DFT results

When YZr2Ti2 [P4/mbm] is calculated with r2SCAN, the mean Bader charge (Y) is 1.28 e, the mean Bader charge (Zr) is -0.05 e and the mean Bader charge (Ti) is -0.60 e.
When Ti4Co5Ni [P4/mmm] is calculated with r2SCAN, the bulk modulus is 166 GPa.
When La3N2S [P-3m1] is calculated with r2SCAN, the interband ε2 (3 eV) is 3.7 and the interband ε2 (5 eV) is 7.2.
When Mg2Ni3Ir [P63/mmc] is calculated with r2SCAN, the states at Fermi level with spin-orbit coupling is 0.50 per eV per atom and the cohesive energy with spin-orbit coupling is 4.18 eV/atom.
When Ti2TaZn2 [I4/mmm] is calculated with r2SCAN, the Curie Weiss temperature is 169 K.
We ran r2SCAN on ScNiSb2 [P4/nmm] and found that its reflectance (450 nm) is 53 %, its reflectance (550 nm) is 58 %, its reflectance (633 nm) is 58 % and its reflectance (650 nm) is 58 %.
We ran r2SCAN on Sc2MnGa3 [Fmmm] and found that its net moment is 0.0 μB/atom.
When Ti2MnPdSb2 [R3m] is calculated with r2SCAN, the states at Fermi level with spin-orbit coupling is 0.36 per eV per atom.